{"compound": "Ba2GeS4", "space_group": "Pnma", "method": "HSE06", "calculated direct band gap [eV]": 3.36, "calculated Eg^SOC [eV]": 3.35}